DFT results

Compound	Case	Method	Remark	⟨ε_∞⟩
polar orthorhombic (space group No. 29) HfO2 co-substituted with Y (6.25% of cation sites) and Ce (3.12% of cation sites) plus compensating O-site vacancies (1.56% of O sites)	fully relaxed, single Hf29Y2CeO63 SQS	LDA	not checked against measurements	5.19
t-phase Hf0.5Zr0.5O2 (space group P42/nmc) with 3.12 cation% Ba and 6.25 cation% Ta	fully relaxed, single Zr15Hf14Ta2BaO64 SQS	r2SCAN	not checked against measurements; the tetragonal cell is distorted, and is tetragonal only on average	4.85
t-phase Hf0.5Zr0.5O2 (space group P42/nmc) with 3.12 cation% Ga and 3.12 cation% P	fully relaxed, single Hf15Zr15GaPO64 SQS	r2SCAN	not checked against measurements; the tetragonal cell is distorted, and is tetragonal only on average	4.81
monoclinic HfO2:(N,H) (P21/c, N on 3.12% and H on 3.12% of anion sites)	Hf32O60N2H2 supercell, cell shape and volume relaxed to zero stress	PBEsol	not checked against measurements	5.07
tetragonal (P42/nmc) ZrO2 with Sn on 6.25% of the cation sites	clamped to the polar phase's (001) plane at 0% biaxial strain, in its own lowest orientation, one quasi-random Zr30Sn2O64 cell	PBEsol	not checked against measurements	5.51
tetragonal (P42/nmc) Hf0.25Zr0.75O2 with Sc on 12.5% of the cation sites and compensating vacancies on 3.12% of the O sites	stress-free, one quasi-random Zr21Hf7Sc4O62 cell	r2SCAN	not checked against measurements	4.93
polar orthorhombic (Pca21) HfO2 with Y on 6.25% of the cation sites and Mo on 3.12% of the cation sites	fully relaxed, single Hf29Y2MoO64 SQS	LDA	not checked against measurements	5.29
t-Hf0.5Zr0.5O2:K (P42/nmc) with 6.25% K on the cation sublattice and 4.69% charge-compensating V_O on the O sublattice	fully relaxed, single Hf15Zr15K2O61 SQS	r2SCAN+rVV10	not checked against measurements; the tetragonal cell is distorted, and is tetragonal only on average	4.73
Ho-doped monoclinic ZrO2 (P21/c) with Ho on 18.8% of cation sites and charge-compensating vacancies on 4.69% of O sites	fully relaxed, single Zr26Ho6O61 SQS	HSE06	not checked against measurements	4.30
tetragonal (P42/nmc) ZrO2 with Mg on 6.25% of the cation sites and Mo on 6.25% of the cation sites	stress-free, one quasi-random Zr28Mg2Mo2O64 cell	HSE06	not checked against measurements; the tetragonal cell is distorted, and is tetragonal only on average; the cell is held, and may deform if free	4.68
t-phase Hf0.5Zr0.5O2 (space group P42/nmc) with 9.38 cation% La and 9.38 cation% V	fully relaxed, single Hf13Zr13La3V3O64 SQS	r2SCAN	not checked against measurements; the tetragonal cell is distorted, and is tetragonal only on average	5.00
HfO2:Mg,W (6.25 and 6.25 cat%, respectively) in the monoclinic P21/c phase	fully relaxed, single Hf28Mg2W2O64 SQS	r2SCAN	not checked against measurements	4.64
Eu-doped polar orthorhombic ZrO2 (Pca2₁) with Eu on 6.25% of cation sites and charge-compensating vacancies on 1.56% of O sites	fully relaxed, single Zr30Eu2O63 SQS	HSE06	not checked against measurements	4.62
monoclinic (P21/c) Hf0.75Zr0.25O2 with Sc on 12.5% of the cation sites and compensating vacancies on 3.12% of the O sites	stress-free, one quasi-random Hf21Zr7Sc4O62 cell	PBEsol	not checked against measurements	4.94
Y,H-codoped t-ZrO2 (P42/nmc) with 6.25% Y on the cation sublattice and 3.12% H on the anion sublattice	fully relaxed, single Zr30Y2O62H2 SQS	LDA	not checked against measurements	5.57
polar orthorhombic (space group No. 29) HfO2 co-substituted with Al (3.12% of cation sites) and Sc (3.12% of cation sites) plus compensating O-site vacancies (1.56% of O sites)	fully relaxed, single Hf30AlScO63 SQS	r2SCAN	not checked against measurements	4.64
polar orthorhombic (Pca21) HfO2 with Y on 12.5% of the cation sites and Mo on 6.25% of the cation sites	fully relaxed, single Hf26Y4Mo2O64 SQS	LDA	not checked against measurements	5.36
Ga-doped polar orthorhombic Hf0.25Zr0.75O2 (Pca2₁) with Ga on 6.25% of cation sites and charge-compensating vacancies on 1.56% of O sites	fully relaxed, single Zr23Hf7Ga2O63 SQS	r2SCAN	not checked against measurements	4.89
polar orthorhombic (Pca21) Hf0.5Zr0.5O2 with Sc on 12.5% of the cation sites and Mo on 6.25% of the cation sites	fully relaxed, single Hf13Zr13Sc4Mo2O64 SQS	r2SCAN+rVV10	not checked against measurements	5.08
polar orthorhombic (Pca21) ZrO2 with Y on 6.25% of the cation sites and Mo on 3.12% of the cation sites	fully relaxed, single Zr29Y2MoO64 SQS	r2SCAN	not checked against measurements	5.08
P21/c-phase HfO2 with 6.25% of the cation sites taken by Sc and 3.12% of the anion sites taken by H	fully relaxed, single Hf30Sc2O62H2 SQS	LDA	not checked against measurements	4.98
P21/c-phase ZrO2 with 3.12% of the cation sites taken by Al and 1.56% of the anion sites taken by H	fully relaxed, single Zr31AlO63H SQS	r2SCAN	not checked against measurements	4.80
Al-doped monoclinic Hf0.75Zr0.25O2 (P21/c) with Al on 6.25% of cation sites and charge-compensating vacancies on 1.56% of O sites	fully relaxed, single Hf23Zr7Al2O63 SQS	r2SCAN	not checked against measurements	4.51
monoclinic (P21/c) Hf0.5Zr0.5O2 with Sc on 3.12% of the cation sites and H on 1.56% of the anion sites	stress-free, one quasi-random Zr16Hf15ScO63H cell	LDA	not checked against measurements	5.14
t-phase HfO2 (space group P42/nmc) with 6.25 cation% Si and 6.25 cation% Ti	fully relaxed, single Hf28Si2Ti2O64 SQS	LDA	not checked against measurements; the tetragonal cell is distorted, and is tetragonal only on average; the cell is held, and may deform if free	5.21
polar orthorhombic HfO2 (space group Pca2_1) with 12.5% of the cations replaced by V and 6.25% of the anions replaced by N	fully relaxed, single Hf28V4O60N4 SQS	LDA	not checked against measurements	5.64
monoclinic (P21/c) HfO2 with Ca on 6.25% of the cation sites and W on 6.25% of the cation sites	stress-free, one quasi-random Hf28Ca2W2O64 cell	PBEsol	not checked against measurements	5.08
Hf0.5Zr0.5O2:Zn,W (3.12 and 3.12 cat%, respectively) in the monoclinic P21/c phase	fully relaxed, single Hf15Zr15ZnWO64 SQS	r2SCAN+rVV10	not checked against measurements	4.81
Hf0.5Zr0.5O2 in the monoclinic P21/c phase with cation-site fractions of 12.5% Gd and 6.25% Si and a compensating O-site vacancy fraction of 3.12%	fully relaxed, single Hf13Zr13Gd4Si2O62 SQS	r2SCAN+rVV10	not checked against measurements	4.49
t-phase ZrO2 (space group P42/nmc) with 9.38 cation% La and 9.38 cation% V	fully relaxed, single Zr26La3V3O64 SQS	LDA	not checked against measurements; the tetragonal cell is distorted, and is tetragonal only on average	5.70
ZrO2:Ga,V (3.12 and 3.12 cat%, respectively) in the monoclinic P21/c phase	fully relaxed, single Zr30GaVO64 SQS	LDA	not checked against measurements	5.45
Hf0.5Zr0.5O2, tetragonal, S.G. P42/nmc, N on 3.12% of anion sites, compensating O vacancies on 1.56% of O sites	in-plane lattice fixed to the polar phase's (111) plane at -2% biaxial strain, most stable orientation of this phase, one Hf16Zr16O61N2 special quasirandom structure	r2SCAN	not checked against measurements; the tetragonal cell is distorted, and is tetragonal only on average	4.77